With r2SCAN, we obtain for TiAuZn2 (Fm-3m, no. 225) a ΔHf of -0.23 eV per atom. With PBEsol, we obtain for the RuPt(10-11) surface (R-3m, no. 166) (thickness t = 7.0 Å) a γ_surf of 2.55 J/m2. With HISS, we obtain for the CsScS2(11-20) surface (P63/mmc, no. 194) (thickness t = 5.7 Å) a theoretical smallest direct gap of 3.057 eV. With r²SCAN+D3(BJ)-ATM, we obtain for the neutral As self-interstitial in In2Ga5PAs6 (R3m, no. 160) (relative to the pure elements, supercell of 42 atoms) (remark: doubtful: it includes the strain energy of another functional's geometry) a defect formation enthalpy ΔHf of 2.95 eV. Calculations on Sn on the Ga site in Ti3GaCN (P-3m1, no. 164) (site fraction 1/8) with MACE-MPA-0 (machine-learned potential) yield a substitutional energy of 0.29 eV. Calculations on the La2ScInO6(010) surface (P21/c, no. 14) (thickness t = 8.5 Å) with HSE06 yield an ionisation energy of 6.48 eV. Calculations on a neutral Mg-on-Ag antisite defect in MgAg2GeTe4 (I-42m, no. 121) (relative to the pure elements, supercell of 32 atoms) with PBEsol yield a defect formation enthalpy ΔHf of -1.12 eV. Calculations on Mn on the vanadium site in Zr2VCN2 (P3m1, no. 156) (site fraction 1/4) with r2SCAN yield an electronic density of states near the Fermi level (within about 0.4 eV) of 0.281 states/eV per atom, a spin polarisation in the vicinity of the Fermi level of -0.36 %, a total magnetic moment per cell of 4.499 μB and a largest local magnetic moment (spin contribution) of 3.047 μB. With r2SCAN, we obtain for NbCu2 (I4/mmm) a V/N of 13.7 Å3/atom. With PBEsol+DMFT, we obtain for the Rh5Ni4(001) surface (I4/mmm, no. 139) (thickness t = 7.3 Å) a theoretical energy band gap of 0.00 eV. Calculations on a neutral Mo-site vacancy in TiMoAlN (P-3m1, no. 164) (32-atom supercell) with r²SCAN+SOC yield an electronic density of states near the Fermi level (within about 0.4 eV) of 0.411 states/eV per atom. Calculations on S on the P site in CdSnPAs (P1, no. 1) (site fraction 1/10) with PBEsol (remark: doubtful) yield a substitutional energy of -0.20 eV. Calculations on HfNbSnS6 (P312, no. 149) with MS0 (remark: doubtful: it includes the strain energy of another functional's geometry) yield a ΔHf of -0.97 eV per atom. With r²SCAN+D3(BJ)-ATM, we obtain for the Cu7In6(10-11) surface (R-3m, no. 166) (thickness t = 13.3 Å) a WF of 4.22 eV. Calculations on Ni7Sn (Fm-3m, no. 225) with r²SCAN+rVV10 yield an electronic density of states near the Fermi level (within about 0.4 eV) of 0.950 states/eV per atom, a spin polarisation in the vicinity of the Fermi level of -62.37 % and a largest local magnetic moment (spin contribution) of 0.888 μB. With PBEsol, we obtain for Fr4HfTe4 (I-42m, no. 121) a directionally averaged hole effective mass (harmonic mean) of 1.248 m₀, a G_VRH of 4.32 GPa, a modulus of elasticity (Hill average) of 11.64 GPa, an elastic stiffness coefficient c11 of 20.63 GPa and an elastic stiffness coefficient c12 of 8.20 GPa. With HSE06, we obtain for a neutral Sc vacancy (next to 12 Ni and 4 Sc) in Sc3Ni8In (P3m1) (36-atom cell, from the pure elements) (remark: doubtful: it includes the strain energy of another functional's geometry) a defect formation enthalpy ΔHf of 2.42 eV. With PET-OMat-S (machine-learned potential), we obtain for Nb2FeGa3 (P63/mmc, no. 194) an elastic stiffness coefficient c44 of 104.5 GPa, a Poisson's ratio (Hill) of 0.249, a longitudinal acoustic velocity (polycrystalline average) of 5.602 km/s, a polycrystalline shear wave velocity of 3.238 km/s and an elastic Debye temperature θD of 434.4 K. With SCAN+rVV10, we obtain for the MgIrGe(001) surface (P4/nmm, no. 129) (thickness t = 12.3 Å) an electronic density of states near the Fermi level (within about 0.2 eV) of 0.434 states/eV per atom. Calculations on RbNaCdO2 (C2/c, no. 15) with PBEsol yield a V/N of 17.8 Å3/atom. With HISS, we obtain for κ-Zr9Mo4O3 an electronic density of states near the Fermi level (within about 0.4 eV) of 0.444 states/eV per atom. Calculations on a neutral Mg-on-Ag antisite in MgY2Ag (Fm-3m) (32-atom cell) with PBEsol yield an electronic density of states near the Fermi level (within about 0.4 eV) of 1.042 states/eV per atom. Calculations on a neutral Co-on-Pd antisite defect (next to 5 Co, 3 Ni and 5 Pd) in Co3Pd2Ni5 (Cm, no. 8) (30-atom supercell) with r2SCAN yield an electronic density of states near the Fermi level (within about 0.4 eV) of 1.048 states/eV per atom, a spin polarisation in the vicinity of the Fermi level of -72.63 %, a total magnetic moment per cell of 31.79 μB and a largest local magnetic moment (spin contribution) of 2.094 μB. With PBEsol, we obtain for MoIr6Ga (P4/mmm, no. 123) an elastic stiffness coefficient c33 of 534.8 GPa, an elastic stiffness coefficient c44 of 238.0 GPa, a maximum zone-centre vibrational frequency of the computational cell of 204.2 1/cm, a Poisson's ratio (Hill) of 0.276, a longitudinal acoustic velocity (polycrystalline average) of 5.421 km/s and a polycrystalline shear wave velocity of 3.016 km/s.